DFT results

| crystal | symmetry | system | theory | remark | result |
|---|---|---|---|---|---|
| Mo((CH3)3CN)2(N(CH3)2) adsorbed on Mo(111) | - | - | rev-vdW-DF2 | - | net Bader charge on the adsorbate -1.23 e; work function change on adsorption (one adsorbate per 1.55 nm²) -0.78 eV; highest harmonic wavenumber of the adsorbate 3060 cm-1 |
| isolated neutral Cr–Cr atom pair | - | lowest-energy state found, with respect to the isolated atoms | scalar-relativistic MP2 | not checked against measurements; less sure, as one determinant describes the pair poorly; far from CCSD(T), as second order isn't enough | interaction energy (1.2 Å apart) 1.427 eV; interaction energy (1.3 Å apart) -8.854 eV; interaction energy (1.4 Å apart) -15.53 eV |
| sapphire (Al2O3) | - | interstitial Ti | DFT-r2SCAN | - | distance from the Ti atom to its nearest neighbour, O (charge 0) 2.15 Å |
| H_i defect in amorphous In-Ga oxide, cation ratio In:Ga = 3:1 | - | one H–Ga bond (1.55 Å) and one H–In bond (2.28 Å), first O neighbour of H at 2.30 Å, defect in the -1 charge state | DFT-r2SCAN | a learned potential made the glass; this method's wavenumbers just missed their lab check | highest harmonic wavenumber of H 1913 cm-1; Bader charge of H -0.36 e |
| c-Si | - | interstitial Cr adjacent to a substitutional B impurity, charge +1, spin 2, about Cs symmetry, nucleus: Si with 1 B at 2.19 Å, 3 Si at 2.38 to 2.45 Å and 1 Cr at 2.61 Å, 2.61 Å from the atom with the most spin | DD-PBE0 on HSE06 geometries | the isotropic part lacks core polarization | isotropic ²⁹Si hyperfine coupling a 1.82 MHz; axial ²⁹Si hyperfine coupling b (A∥ = a + 2b) -2.15 MHz |
| c-Si (Fd-3m) containing 1.5×10²¹ Sn atoms per cm³ on lattice sites (3.12 at.%) | - | periodic neutral impurities, r2SCAN lattice of the undoped host, spin-orbit coupling neglected | LAK on r2SCAN geometries | not checked against measurements | band velocity relative to the undoped band's (corrected for the array's band folding, conduction band, at the level that one electron per dopant would reach) 1.01; spectral weight kept by the unfolded band (conduction band, at the level that one electron per dopant would reach) 98 %; share of the band on Sn (conduction band, at the level that one electron per dopant would reach) 4.5 %; share of the band on the replaced atom before doping (conduction band, at the level that one electron per dopant would reach) 3.1 % |
| V_O–N complex near the a-SiO2/a-InGaZnO4 interface, model 2 | - | depth in a-InGaZnO4 = 6.6 Å, relative to interface 1 | HISS | one site in one model; not checked against measurements | binding energy (positive if bound) relative to a free N atom (charge 0 before and after) 5.30 eV; binding energy (positive if bound) relative to a free N atom (Fermi level at the CBM of amorphous InGaZnO4) 7.04 eV |
| the gas-phase ion-pair formation e⁻ + RuO2Br2 → RuO2Br⁺ + Br⁻ + e⁻ | - | - | PBE0-D3(BJ)//ωB97X-D3(BJ) | not checked against measurements; a ground state's spin is unsure | thermochemical threshold energy at 0 K 8.89 eV |
| In3 Ni2 | P-3m1 | crystal structure from r2SCAN | r2SCAN + Boltzmann transport with a constant mean free path | this method missed its lab check | ordinary weak-field Hall coefficient at 295 K (negative if electron-like) (field along a) 1.73 ×10⁻¹⁰ m³/C; ordinary weak-field Hall coefficient at 295 K (negative if electron-like) (field along c) 3.21 ×10⁻¹⁰ m³/C; ordinary weak-field Hall coefficient at 295 K (negative if electron-like) (averaged over directions) 2.22 ×10⁻¹⁰ m³/C |
| gas-phase reaction Al(SiMe3)Cl2 → AlCl2 + SiMe3 | - | - | a collision-limit estimate on ωB97M(2)//PBE0-D3(BJ) | not checked against measurements | log10 of an upper bound on the high-pressure rate constant in s⁻¹ (200 °C) -14.7; log10 of an upper bound on the high-pressure rate constant in s⁻¹ (300 °C) -8.9; log10 of an upper bound on the high-pressure rate constant in s⁻¹ (400 °C) -4.8 |
| gaseous PtCl2(CO)⁻ | - | doublet, anion of: carbonyldichloroplatinum | ωB97X-D3(BJ) | - | zero-point energy 0.276 eV; lowest harmonic wavenumber 78 cm-1; highest harmonic wavenumber 2094 cm-1 |
| pristine Cu(111) | - | reaction MoCl5 → MoCl4* + Cl* at a full inhibitor layer of pyridine (bound by pyridine → C5H4N* + ½ H2; 4.7 per nm²), in-plane cell area 1.48 nm² | rev-vdW-DF2//r2SCAN+rVV10 | not checked against measurements; from a constrained structure, not a true saddle; the inhibitors move aside, over an unknown barrier; the top may be a constrained point on the way into the layer | transition-state energy (relative to the separated reactants) -0.48 eV; shift of the transition-state energy by the inhibitor (inhibited less uninhibited surface, each at its best site) 1.91 eV |
| free-standing (101) slab of tetragonal (P42/nmc) Hf0.5Zr0.5O2 with 3 cation layers | - | indexed on a 3.6 × 3.6 × 5.2 Å cell, Hf and Zr in alternate planes, in-plane lattice relaxed, with areas as cut, bare | r2SCAN+rVV10 | not checked against measurements; the film left that phase as it relaxed, and what it became depends on the search | mean cation Bader charge in cation layer 1 (counted from the surface, mean of both faces) 2.68 e; mean cation Bader charge in cation layer 2 (counted from the surface, mean of both faces) 2.70 e |
| AlH(CH3)2F* dissociation into Al(CH3)2F* and H* on Al-terminated RuAl(100) with 13.0 preadsorbed F atoms per nm² | - | slab cell with a surface area of 1.07 nm² | rev-vdW-DF2 | this method missed its lab check on clean surfaces' barriers; the layer rearranges into a higher form than its reference, and a lower one may exist; an adsorbed state may be short-lived; the surface itself rearranges; no saddle, and the path may rise further | energy of the proposed path's top above the separately adsorbed products 0.32 eV |
| polar orthorhombic HfO2 (S.G. 29, Pca21), 1.56% O site vacancies, uncompensated | - | pseudomorphic to the polar phase's (111) plane biaxially strained by +2%, adopting its own minimum-energy orientation, Hf32O63 cell | r2SCAN+rVV10 | not checked against measurements | energy relative to the polar Pca21 film 0.0 meV per formula unit |
| Mo1 Si2 | I4/mmm | C11b crystal, one-dimensional strain along the normal to (100), laterally clamped | DFT-r2SCAN | past the first instability in r2SCAN | stiffness of the softest long-wavelength acoustic wave (at 18% tensile strain) 55.9 GPa |
| a-In–Ga–Zn–O with cation ratio In:Ga:Zn = 3:1:2 | - | In atom (bonded to 5 O at 2.07 to 2.42 Å), defect-free, melt-quenched sample 2 | LAK on r2SCAN geometries | such values missed their lab check, which had only other elements; a learned potential made the glass | quadrupole coupling C_Q of ¹¹⁵In -259 MHz |
| charge-compensated Ga-doped tetragonal Hf0.5Zr0.5O2 (P42/nmc) with Ga on 12.5% of cation sites and vacancies on 3.12% of O sites | - | polar-phase (111) in-plane lattice, ε_∥ = 0%, this phase in its lowest-energy epitaxial orientation, single quasirandom Hf14Zr14Ga4O62 supercell | DFT-r2SCAN | not checked against measurements; the tetragonal cell is distorted, and is tetragonal only on average | mean optical permittivity 4.74 |
| gas-phase reaction WCl6 + SiH4 → WHCl5 + SiH3Cl | - | - | transition-state theory on ωB97M-V | not checked against measurements | log10 of the rate per molecule in s⁻¹ under 100 Pa of the co-reactant (200 °C) -5.6; log10 of the rate per molecule in s⁻¹ under 100 Pa of the co-reactant (300 °C) -3.9; log10 of the rate per molecule in s⁻¹ under 100 Pa of the co-reactant (400 °C) -2.7 |
| Cu-doped Σ9 (221)[1-10] symmetric tilt grain boundary of fcc Ir | - | solute coverage of one atom per 0.89 nm² | DFT-r2SCAN | only its sign was checked against measurements | Rice-Wang change in the work of separation per solute atom (negative if embrittling) (solute left where the cleavage finds it) -0.26 eV; change in the work of separation per area (solute left where the cleavage finds it) -0.05 J/m² |
| gas-phase reaction GeCl2 → GeCl + Cl | - | - | PBE0-D3(BJ) | - | Ge-Cl distance to the leaving ligand in the reactant 2.182 Å; total Wiberg-Mayer bond order to the leaving ligand 1.04; relaxed force constant of the bond that breaks 213 N/m; Bader charge on the leaving ligand in the reactant -0.57 e; electronic dissociation energy to unrelaxed fragments 406 kJ/mol |
| Al2O3 on GaN(0001) | - | Al atom (bonded to 1 H at 1.80 Å and 5 O at 1.87 to 2.03 Å; bonded to the added H; 4.2 Å into the amorphous Al2O3 from the interface at the N face (000-1) of GaN) at interstitial H (charge -1; 5.0 Å into the amorphous Al2O3 from the interface at the N face (000-1) of GaN) in a stack | PBEsol ΔSCF on HSE06 geometries | atoms' shifts narrowly missed their lab check; one small model of the interface; the glass has partly ordered; the frozen core made Al's shifts 12% off in test molecules | core-level Al 2p binding-energy shift (relative to the mean line inside the amorphous Al2O3 without the defect) -0.27 eV; initial-state part of the Al 2p shift (relative to the mean line inside the amorphous Al2O3 without the defect) 0.00 eV; final-state (screening) part of the Al 2p shift (relative to the mean line inside the amorphous Al2O3 without the defect) -0.27 eV |
| single Ru adatom on fcc Co(100) | - | - | RPBE | the same calculation in r2SCAN+rVV10 missed its lab check on barriers | hopping diffusion barrier in the easiest direction 0.777 eV; barrier for exchange with a surface atom 1.018 eV |
| butanal adsorbed on W(110), with half a layer of O in threefold hollows (2×1) | - | molecularly adsorbed at 0.88 per nm² | r2SCAN+rVV10 | - | net Bader charge on the adsorbate -0.83 e; work function change on adsorption -0.25 eV |
| wurtzite Al0.67Sc0.33N doped with 8.33% Y on the cation sites | - | (0001) film, ε_xx = ε_yy = +2%, single SQS cell (Al28Sc16Y4N48) | DFT-r2SCAN | the same calculation in r2SCAN+rVV10 missed its lab check | electromechanical coupling kt² 31.5 % |
| Sr-substituted polar orthorhombic Hf0.5Zr0.5O2 with Sr on 3.12% of cation sites and 1.56% of the O sites vacant to compensate it | - | (111) film, ε_xx = ε_yy = -3%, single SQS cell (Zr16Hf15SrO63) | r2SCAN+rVV10 | - | density 8.331 g/cm³; effective polar phonon frequency 316 cm-1 |
| β-Ga2O3 | C2/m | Re on Ga's site, in its lowest form at each charge | DFT-r2SCAN | the supercell may bias an open shell's anisotropy; not checked against measurements | slope of the formation energy with tensile biaxial strain in the (001) plane (charge +3, Fermi level at the valence band top) -60 meV/%; slope of the formation energy with tensile strain under uniaxial stress along [100] (charge +3, Fermi level at the valence band top) 38 meV/% |
| polar orthorhombic (space group No. 29, Pca2_1) HfO2 containing W on 6.25% of cation sites and compensating cation-site vacancies on 3.12% of cation sites | - | unstressed, one Hf29W2O64 SQS, uniform polarization inversion, SA-type oxygen displacement across the cation planes, Pbcm structure on the path | DFT-PBEsol | the same calculation in r2SCAN+rVV10 missed its lab check; real films switch at far lower fields | intrinsic coercive field from the path's steepest slope (forward) 19.7 MV/cm; intrinsic coercive field from the path's steepest slope (backward) 22.3 MV/cm |
| monoclinic HfO2 | P21/c | Pd on Hf's site, net spin 1 μB at charge +1 and 0 μB at charge 0 | DFT-r2SCAN | one charge would lose its carrier to a band; the host also self-traps holes; from an extrapolated curve; such barriers missed their lab check, and real ones can be far lower | classical capture barrier from the configuration-coordinate curves (hole capture at charge 0) 0.19 eV; Marcus capture barrier (hole capture at charge 0) 0.21 eV |
| pair of neutral Mg and Si atoms in vacuum | - | μ < 0 if Si is δ−, lowest-energy electronic solution found | scalar-relativistic r2SCAN | - | dipole moment (0.1 Å apart) 1.62 D; dipole moment (0.125 Å apart) 1.36 D; dipole moment (0.15 Å apart) 1.15 D; dipole moment (0.2 Å apart) 1.64 D; dipole moment (0.25 Å apart) 1.68 D; dipole moment (0.3 Å apart) 1.58 D |
| reaction 3 Mo((CH3)3CN)2(N(CH3)2)2(g) + SiH3CH3(g) → Mo3Si(s) + 6 CH3C(CH2)CH3(g) + 6 CH3NCH2(g) + HCN(g) + 17/2 H2(g) + 5/2 N2(g) | - | - | r2SCAN+rVV10//rev-vdW-DF2 | this method missed its lab check, putting depositions too far uphill | electronic reaction energy 13.91 eV; reaction free energy with each gas at 1 bar (200 °C) -2.42 eV; reaction free energy with each gas at 1 bar (300 °C) -5.29 eV; reaction free energy with each gas at 1 bar (400 °C) -8.18 eV |
| Cu2O(100) with bridging OH at an areal density of 5.6/nm², standing in for copper's native oxide | - | reaction O-H* + MoF6 → O-MoF5* + HF, surface cell area 1.43 nm², p = 10 Pa | transition-state theory on rev-vdW-DF2//r2SCAN+rVV10 | this method missed its lab check on sticking probabilities; a spin crossing wasn't calculated; a structure isn't fully relaxed; an electron probably moves on adsorption; the adsorbed molecule is an ion | log10 of the net rate per site in s⁻¹, ignoring competing reactions (150 °C) 4.1; log10 of the net rate per site in s⁻¹, ignoring competing reactions (250 °C) 4.2; log10 of the net rate per site in s⁻¹, ignoring competing reactions (350 °C) 4.0; log10 of the net rate per site in s⁻¹, ignoring competing reactions (450 °C) 3.8 |